- AlGa7As8 (space group #216), molybdenum at an interstitial site (Mo_i), alloy with ordered site occupancies: HSE06 (remark: a lower state may be missing; a further charge may be stable; this method missed its lab check) most positive stable charge state 2 e, lower limit of the stable charge states 0.00 e